Task: estimate the r2SCAN-D4/SMD//B3LYP-D4 result for the Si–O bond-breaking reaction of water with SiF$_{3}$-OSi(OH)$_{3}$ (a cluster mimicking SiO$_{2}$) promoted by aqueous ethane-1,2-diamine (3 additional explicit H₂O, etchant at 1 mol L⁻¹, alternative pathway (associative) rather than the lowest found) (remark: this method missed its lab check).
Answer: Gibbs energy barrier at 25 °C (largest rise from the reactants or any minimum reached first) 42.5 kJ/mol

Q: What does DD-r2SCAN give for Fe in an interstitial position (Fe$_\text{i}$) in low quartz (SiO$_{2}$) (spin magnetic moments of 4 and 3 μB in charge states +2 and +1, respectively) (remark: one vibration describes it poorly; such values missed their lab check)?
A: The Huang Rhys factor (charge +2, from the geometry of charge +1) is 50, the effective phonon energy (charge +2, along the +2/+1 configuration coordinate) is 16 meV, the Huang Rhys factor (charge +1, from the geometry of charge +2) is 70, the effective phonon energy (charge +1, along the +2/+1 configuration coordinate) is 14 meV, the emission width at 0 K (electron capture at charge +2) is 0.52 eV and the emission width at 0 K (hole capture at charge +1) is 0.50 eV.